- ErOF (Pnma): r²SCAN (remark: 4f levels left out) (∂Eg/∂T)_V at T ≈ 300 K (fixed cell, r²SCAN phonons) -0.884 meV/K
- zincblende ZnO: r²SCAN (∂Eg/∂T)_V at T ≈ 300 K (fixed cell, r²SCAN phonons) -0.383 meV/K